First-principles data

At the mTASK level, the (100) face of Zr2AuAg [I4/mmm] (8.5 Å slab) shows a work function φ of 2.90 eV.
At the r²SCAN+D3(BJ) level, a sheet of HfTiV2Se8 [C2/m] (1 layer) shows a work function φ of 5.70 eV.
According to DFT (r2SCAN), a (111) film of ThPb3 (about 11 Å thick, with Sn for the outermost Pb) has a work function φ of 3.83 eV.
According to DFT-PBEsol, the (110) surface of TiNb2Mo3 [Amm2] (7.8 Å film) has a work function φ of 3.88 eV.
According to DFT (r2SCAN), the (001) surface of Ba3Au2Ge4 [C2/m] (9.0 Å film) has a work function φ of 3.25 eV.
At the mBEEF level, the (001) face of Ti2NbPd8 [C2/m] (12.0 Å slab) shows a work function φ of 4.06 eV.
At the WC level, the (11-20) surface of Hf4GaSnN2 [P-6m2] (6.4 Å film) shows a work function φ of 3.26 eV.
According to optB86b-vdW, the (0001) surface of MgGa2 [P63/mmc] (10.2 Å film) has a work function φ of 4.46 eV.